DFT results

crystal  system  functional  remark  unrelaxed trap level (+2 → +1, initial-state geometry) above the valence band top of amorphous ZrO₂ [eV]  energy gained by relaxing the defect in charge state +1 from the geometry of charge state +2 [eV]  unrelaxed trap level (+1 → +2, initial-state geometry) above the valence band top of amorphous ZrO₂ [eV]  energy gained by relaxing the defect in charge state +2 from the geometry of charge state +1 [eV]  mass-weighted atomic displacement on charge capture or emission, ΔQ (+2/+1) [amu^½ Å]
an O vacancy near the interface of amorphous ZrO2 on amorphous Al2O3  5.2 Å into the amorphous Al2O3 from interface 1, at a site bonded to 3 Al  HSE06  one site in one model; a metastable level; a nearby site is lower; a lower state of another sort isn't counted; a lower structure may be missing; this method missed its lab check; includes rebonding  4.81  2.02  0.59  2.21  6.6